{"formula": "Ba₂ZnIn₃", "sg": "Cm", "xc": "r2SCAN+rVV10, from the optical spectrum", "plasma frequency of the conduction electrons [eV]": 3.03}
{"formula": "HfTaC₂", "sg": "R3̄m", "xc": "r2SCAN, from the optical spectrum", "plasma frequency of the conduction electrons [eV]": 6.44}
{"formula": "V₄BeC₂", "sg": "Cmcm", "xc": "r2SCAN, from the optical spectrum", "plasma frequency of the conduction electrons [eV]": 2.64}
{"formula": "Fe₅CoGa₂", "sg": "P4̄m2", "xc": "r2SCAN, from the optical spectrum", "plasma frequency of the conduction electrons [eV]": 6.09}
{"formula": "ordered Mg₁.₅Zn₀.₅Ag₃", "sg": "P2₁/m", "xc": "r2SCAN, from the optical spectrum", "plasma frequency of the conduction electrons [eV]": 7.07}
{"formula": "LaMg₁₂", "sg": "I4/mmm", "xc": "r2SCAN, from the optical spectrum", "plasma frequency of the conduction electrons [eV]": 4.16}
{"formula": "MgRh₆P₄", "sg": "P6̄m2", "xc": "r2SCAN, from the optical spectrum", "plasma frequency of the conduction electrons [eV]": 2.69}
{"formula": "LaMg₂Ni₉", "sg": "R3̄m", "xc": "r2SCAN, from the optical spectrum", "plasma frequency of the conduction electrons [eV]": 3.10}
{"formula": "Cr₅Se₆S₂", "sg": "C2/m", "case": "wavelength: 633, thickness: 10", "xc": "r2SCAN, from the optical spectrum", "plasma frequency of the conduction electrons [eV]": 1.65}
{"formula": "Sc₇Sn₃N₂", "sg": "I4/mmm", "xc": "r2SCAN, from the optical spectrum", "plasma frequency of the conduction electrons [eV]": 2.33}
{"formula": "Zr₃O", "sg": "R3̄c", "case": "wavelength: 555, thickness: 200", "xc": "PBEsol, from the optical spectrum", "plasma frequency of the conduction electrons [eV]": 2.12}
{"formula": "Cs₂Li₂As", "sg": "I4/mmm", "xc": "r2SCAN, from the optical spectrum", "plasma frequency of the conduction electrons [eV]": 1.72}
{"formula": "Ni₅Si", "sg": "Cmmm", "xc": "r2SCAN, from the optical spectrum", "plasma frequency of the conduction electrons [eV]": 4.72}
{"formula": "InSb₂Te₄", "sg": "R3̄m", "xc": "r2SCAN+rVV10, from the optical spectrum", "plasma frequency of the conduction electrons [eV]": 2.90}
{"formula": "ErFeSi", "sg": "P4/nmm", "xc": "r2SCAN, from the optical spectrum", "plasma frequency of the conduction electrons [eV]": 2.76}
{"formula": "Pt₅Ag₇", "sg": "P3̄m1", "xc": "r2SCAN, from the optical spectrum", "plasma frequency of the conduction electrons [eV]": 6.67}
{"formula": "Hf3C2O", "sg": "C2/m", "case": "wavelength: 633, thickness: 10", "xc": "PBEsol, from the optical spectrum", "plasma frequency of the conduction electrons [eV]": 4.72}
{"formula": "Cr3Si-type V₃Pt", "case": "wavelength: 633, thickness: 10", "xc": "r2SCAN, from the optical spectrum", "plasma frequency of the conduction electrons [eV]": 2.73}
{"formula": "Zr₂Se₃", "sg": "C2/m", "case": "wavelength: 633, thickness: 10", "xc": "r2SCAN, from the optical spectrum", "plasma frequency of the conduction electrons [eV]": 3.72}
{"formula": "Bi₅S₇", "sg": "C2/m", "xc": "r2SCAN+rVV10, from the optical spectrum", "plasma frequency of the conduction electrons [eV]": 2.58}
{"formula": "Mg₉Ag₁₁In₄", "sg": "Cmmm", "xc": "r2SCAN, from the optical spectrum", "plasma frequency of the conduction electrons [eV]": 5.08}
{"formula": "Li₂PdGe", "sg": "F4̄3m", "case": "wavelength: 633, thickness: 10", "xc": "PBEsol, from the optical spectrum", "plasma frequency of the conduction electrons [eV]": 7.36}
{"formula": "Sr₅In₂Bi₆", "sg": "Pbam", "xc": "r2SCAN, from the optical spectrum", "plasma frequency of the conduction electrons [eV]": 1.45}
{"formula": "Fe₅Ni₄", "sg": "I4/mmm", "xc": "r2SCAN, from the optical spectrum", "plasma frequency of the conduction electrons [eV]": 6.19}
{"formula": "Cu₅Au", "sg": "Cmmm", "case": "wavelength: 1550, thickness: 10", "xc": "r2SCAN, from the optical spectrum", "plasma frequency of the conduction electrons [eV]": 8.19}
{"formula": "SmCu₂Ge₂", "sg": "I4/mmm", "xc": "r2SCAN, from the optical spectrum", "plasma frequency of the conduction electrons [eV]": 5.12}
{"formula": "Pt₃Pb₂Te₂", "sg": "R3̄m", "xc": "r2SCAN, from the optical spectrum", "plasma frequency of the conduction electrons [eV]": 3.12}
{"formula": "TaNb₂B₂", "sg": "P4/mbm", "case": "wavelength: 633, thickness: 10", "xc": "r2SCAN, from the optical spectrum", "plasma frequency of the conduction electrons [eV]": 4.66}
{"formula": "Ti₄MoN₄", "sg": "I4/m", "xc": "r2SCAN, from the optical spectrum", "plasma frequency of the conduction electrons [eV]": 3.66}
{"formula": "NbMoB", "sg": "Cmcm", "xc": "r2SCAN, from the optical spectrum", "plasma frequency of the conduction electrons [eV]": 4.55}
{"formula": "Zr₅C₄", "sg": "R3̄m", "xc": "r2SCAN, from the optical spectrum", "plasma frequency of the conduction electrons [eV]": 2.61}
{"formula": "Pd₃Ge₂", "sg": "Cmcm", "xc": "r2SCAN+rVV10, from the optical spectrum", "plasma frequency of the conduction electrons [eV]": 5.44}